First-principles data

Ta5Ni4P4 in #87, r²SCAN geometry
functional: r2SCAN + Boltzmann transport with a constant mean free path
remark: this method missed its lab check
apparent charge-carrier density from the modulus of the mean Hall constant at 295 K: 2.45 ×10²² cm⁻³
μ_Hall/ℓ (T = 295 K, MFP ℓ in nm): 1.06 cm²/(V s)